Simulation summary

HSE06 predicts that Cd3HgSe2Te2 (R3m) (-3% (10-10) biaxial strain) has a calculated band gap of 0.58 eV. r2SCAN predicts that HgPbTe2 (C2/m) (atomic ordering with C2/m symmetry) has a calculated band gap of 0.00 eV.